Calculations on B2 FeCo [Pm-3m] with r2SCAN meta-GGA (remark: doubtful) yield a density of states within about 0.4 eV of the Fermi level of 0.385 states/eV per atom and a spin polarisation near the Fermi level of -33.89 %.
Calculations on famatinite-type Cu3AsSe4 with DFT (PBE) yield a density of states within about 0.4 eV of the Fermi level of 0.380 states/eV per atom.
Calculations on TaWMo2Si8 [Cmm2] with DFT (PBE) yield a density of states within about 0.4 eV of the Fermi level of 0.237 states/eV per atom.
With DFT (PBE), we obtain for an ultrathin sheet of YCI a density of states within about 0.4 eV of the Fermi level of 0.245 states/eV per atom.
Calculations on a neutral Ru-on-Hf antisite in SrHfRu2Si2 [P4mm] (24-atom cell) with r2SCAN meta-GGA yield a density of states within about 0.4 eV of the Fermi level of 0.583 states/eV per atom.
Calculations on In2MnFeO6 [P-6m2] with r2SCAN meta-GGA (remark: not the ground state) yield a density of states within about 0.4 eV of the Fermi level of 0.079 states/eV per atom, a spin polarisation near the Fermi level of -31.59 % and a largest spin moment on one atom of 3.818 μB.
With RPBE, we obtain for a neutral vacant Li site in LiPt6Pd [P4/mmm] (calculated in a cell of 32 atoms) a density of states within about 0.4 eV of the Fermi level of 1.088 states/eV per atom.
With DFT-LDA, we obtain for zirconium diphosphide [Pnma] a density of states within about 0.4 eV of the Fermi level of 0.185 states/eV per atom.
Calculations on N substituting for O in HfOTe [P3m1] (11.1% N) with DFT (PBEsol) yield a density of states within about 0.4 eV of the Fermi level of 0.222 states/eV per atom.
Calculations on Sn substituting for Al (site 1 of 4) in Ta3Al5 [Pmmm] (5% Sn) with DFT-LDA yield a density of states within about 0.4 eV of the Fermi level of 0.514 states/eV per atom.
Calculations on Zn substituting for Si (next to 2 Co, 3 Ni, 1 Pt and 2 Si) in CoPtNi2Si4 [P21/m] (6.25% Zn) with DFT (PBE) yield a density of states within about 0.4 eV of the Fermi level of 0.300 states/eV per atom.
With DFT (PBE), we obtain for HfRhSi [P-62m] a density of states within about 0.4 eV of the Fermi level of 0.565 states/eV per atom.
With r²SCAN+D4, we obtain for EuGe2-type barium silicide a density of states within about 0.4 eV of the Fermi level of 0.282 states/eV per atom.
Calculations on a neutral vacant Te site in orthorhombic cupric telluride (calculated in a cell of 32 atoms) with rVV10 yield a density of states within about 0.4 eV of the Fermi level of 0.477 states/eV per atom.
With r2SCAN meta-GGA, we obtain for TiNbVTaO8 [Pm] a density of states within about 0.4 eV of the Fermi level of 0.262 states/eV per atom, a spin polarisation near the Fermi level of 71.52 % and a largest spin moment on one atom of 2.101 μB.
Calculations on GeSi5C5Sn [P3m1] with r²SCAN+rVV10 yield a density of states within about 0.4 eV of the Fermi level of 0.107 states/eV per atom.
With DFT (PBE), we obtain for a neutral Pd-on-Si antisite in GdRuPdSi2 [I-4m2] (25-atom cell) a density of states within about 0.4 eV of the Fermi level of 0.557 states/eV per atom, a spin polarisation near the Fermi level of -11.22 %, a net spin moment of the cell of 35.21 μB and a largest spin moment on one atom of 6.969 μB.
With r2SCAN meta-GGA, we obtain for Ag2NiSn [P4/nmm] a density of states within about 0.4 eV of the Fermi level of 0.439 states/eV per atom.
Calculations on TiCrFe2S4 [P2/m] with LAK (remark: doubtful) yield a density of states within about 0.4 eV of the Fermi level of 0.481 states/eV per atom and a largest spin moment on one atom of 3.201 μB.
Calculations on Ru3AlSi2 [P-3m1] with DFT (PBE) (remark: doubtful) yield a density of states within about 0.4 eV of the Fermi level of 0.277 states/eV per atom.
With DFT (PBE), we obtain for Sb substituting for Si in ordered Pt2Ge0.5Si0.5 [C2/m] (1 of 4 replaced) a density of states within about 0.4 eV of the Fermi level of 0.277 states/eV per atom.
With DFT (PBEsol), we obtain for SnPb3C2Ge2 [R3m] a density of states within about 0.4 eV of the Fermi level of 0.446 states/eV per atom.
With PW91, we obtain for Ge substituting for P in Ga2NP [P3m1] (1 of 9 replaced) a density of states within about 0.4 eV of the Fermi level of 0.112 states/eV per atom.
Calculations on copper thiogallate [Cm] (biaxially strained by -1% in the (10-10) plane) with DFT (PBE) yield a density of states within about 0.4 eV of the Fermi level of 0.165 states/eV per atom.